Computed values

When Ag3InSn2 (Cmcm) is calculated with r2SCAN, the ρλ product along the least favorable axis is 15.2 ×10⁻¹⁶ Ω m².
We ran r2SCAN on HfTiGa2 (P4/mmm) and found that its ρλ product along the least favorable axis is 13.6 ×10⁻¹⁶ Ω m².
We ran r2SCAN on MoPd6Al (P4/mmm) and found that its ρλ product along the least favorable axis is 48.6 ×10⁻¹⁶ Ω m².
When NaTl2Rh3O8 (R3m) is calculated with r2SCAN, the ρλ product along the least favorable axis is 595 ×10⁻¹⁶ Ω m².
When V3Fe5 (Cmmm) is calculated with r2SCAN, the ρλ product along the least favorable axis is 13.3 ×10⁻¹⁶ Ω m² and the spin polarization P of the electric current is -16 %.
When Ta2WRh (P4/mmm) is calculated with r2SCAN, the ρλ product along the least favorable axis is 11.1 ×10⁻¹⁶ Ω m².
We ran r2SCAN on Hf3Zr3CoAs2 (P-62m) and found that its ρλ product along the least favorable axis is 41.0 ×10⁻¹⁶ Ω m².
When TiPd6Al5 (Immm) is calculated with r2SCAN, the ρλ product along the least favorable axis is 22.6 ×10⁻¹⁶ Ω m².
When Y5Ir2 (C2/c) is calculated with r2SCAN, the ρλ product along the least favorable axis is 40.8 ×10⁻¹⁶ Ω m².
We ran r2SCAN on Y2MnNi3As4 (P-4m2) and found that its ρλ product along the least favorable axis is 52.0 ×10⁻¹⁶ Ω m².
We ran r2SCAN on YIrAl11 (C2/m) and found that its ρλ product along the least favorable axis is 16.8 ×10⁻¹⁶ Ω m².
When Mg7InBi6 (R3) is calculated with r2SCAN+rVV10, the ρλ product along the least favorable axis is 52.5 ×10⁻¹⁶ Ω m².